Simulation summary

Q: What does WC give for S3 Sc2 (No. 12)?
A: The calculated band gap is 1.0 eV.
As measured, S3 Sc2 (Fddd) has a band gap of 2.8 eV.

Task: estimate the DFT-PBEsol result for F6 Mg1 Sn1 (No. 149) (remark: without LO-TO splitting).
Answer: top optical phonon 583 cm⁻¹

Q: What does r2SCAN+D3(BJ)-ATM give for SrLaAsS (R3m) (+5.4% shear strain between [11-20] and [0001]) (remark: doubtful)?
A: The mean electronic relative permittivity is 7.631 and the long-wavelength refractive index (mean over directions) is 2.762.

Task: estimate the Hartree-Fock result for Cu2HgZrSe2Te2 (Fmm2) (+2% biaxial strain in the (100) plane).
Answer: energy relative to the unstrained cell 4.125 meV/atom and mean in-plane stress, positive in tension 0.968 GPa